DFT results

bare W(110), surface W atom (bonded to 10 W, and to Cl of the adsorbate; level with the adsorbate-free surface's top heavy atom; one of 7 alike) beside the adsorbed product of the step MoOCl4 → MoOCl3* + Cl*, coverage 0.88 per nm² | r²SCAN+rVV10 (remark: not fully relaxed in its magnetic state; the product may have lower forms) | shortest bond length W-W 2.65 Å | longest bond length W-W 3.20 Å | bond length W-Cl (to the adsorbate) 2.57 Å